Simulation summary

r2SCAN meta-GGA predicts that trigonal Cu$_{2}$SnGeO$_{4}$ [P-3m1, No. 164] has a density of states within about 0.2 eV of the Fermi level of 0.329 states/eV per atom.

rSCAN gives ilmenite-type CdSnO$_{3}$ (remark: doubtful) a hole mass (harmonic mean over directions) of 2.727 m_e.